Simulation summary

Formula; Symmetry; Case; Functional; Remark; Result
Ag2SnHfO4; Cm, #8; -; MACE-MPA-0 (machine-learned potential); doubtful: it includes the strain energy of another functional's geometry; formation enthalpy -1.63 eV per atom
CsBa2PI2; P-6m2; +3.38% shear strain between [0001] and [11-20]; DFT (LDA); -; "avg. NN distance r_NN 3.354 Å; minimum first-shell coordination distance d_min of P 3.137 Å; distance from P to its farthest first-shell neighbor 3.188 Å"